* glassy Ga₂O₃, Ga atom (bonded to 5 O; 2.70 Å from the defect) at interstitial H (charge -1; as a hydroxyl; nearest metals Ga at 2.4 Å, Ga at 2.5 Å, Ga at 2.7 Å, Ga at 2.9 Å and Ga at 3.2 Å): HSE06 on r²SCAN geometries (remark: such values missed their lab check; a learned potential made the glass; metals trap two of the electrons; includes a lasting rearrangement of the glass) nuclear quadrupole coupling constant C_Q of ⁷¹Ga 19.7 MHz
* amorphous Ga-Zn-O with Ga:Zn = 5:1, Ga atom (bonded to 4 O; 3.88 Å from the defect) at an O vacancy holding one H (charge +1; as H on metal; the missing O was bonded to 2 Ga and 1 Zn; nearest metals Ga at 1.7 Å, Zn at 2.0 Å, Ga at 2.5 Å, Ga at 2.8 Å and Ga at 3.2 Å): LAK on r²SCAN geometries (remark: such values missed their lab check; a learned potential made the glass) nuclear quadrupole coupling constant C_Q of ⁷¹Ga -21.6 MHz
* amorphous In-Ga oxide (In:Ga = 1:5), Ga atom (bonded to 4 O; 3.07 Å from the defect) at an O vacancy (charge +2; the missing O was bonded to 3 Ga; nearest metals Ga at 2.2 Å, Ga at 2.6 Å, Ga at 2.9 Å, Ga at 3.1 Å and Ga at 3.1 Å): HSE06 on r²SCAN geometries (remark: such values missed their lab check; a learned potential made the glass) nuclear quadrupole coupling constant C_Q of ⁷¹Ga -19.0 MHz
* amorphous Ga-Zn-O with Ga:Zn = 2:1, Ga atom (bonded to 4 O; 3.97 Å from the defect) at an O vacancy with two H 3.4 and 5.8 Å away (charge +2; as one H on metal and a hydroxyl; the missing O was bonded to 2 Ga and 1 Zn; the metals nearest to the vacant site are Ga at 1.7 Å, Ga at 2.0 Å, Zn at 2.2 Å, Ga at 3.3 Å and Zn at 3.4 Å): r2SCAN (remark: such values missed their lab check; a learned potential made the glass; includes a lasting rearrangement of the glass) nuclear quadrupole coupling constant C_Q of ⁷¹Ga 17.8 MHz, quadrupolar asymmetry parameter ηQ 0.36